First-principles data

HSE06 predicts that ScAsSe (space group Pnma, No. 62) has a theoretical band gap E$_{g}$ of 0.40 eV. PBEsol gives Ag5Al (space group P-3m1) a theoretical band gap E$_{g}$ of 0.00 eV.